Task: estimate the the study of a defect (r2SCAN, against HSE06's band edges) result for an O vacancy (V_{O}) in Zn₂LiBO₄ (I4̄2m, No. 121).
Answer: oxygen vacancy formation energy (oxygen-poor limit, EF at midgap) 1.31 eV

Task: estimate the r2SCAN+rVV10 result for vanadium antimonate (VSbO₄) (C2/c, No. 15).
Answer: V/N 12.8 Å3/atom

Task: estimate the DFT (r2SCAN) result for Rb2Mg3Mo6O16 (P63/mmc).
Answer: ΔEf -2.30 eV atom⁻¹

Task: estimate the hybrid DFT (HSE06) result for BaB₅C₂N₂H₃ (Cm, No. 8).
Answer: magnetization M 0.00 Bohr magnetons per atom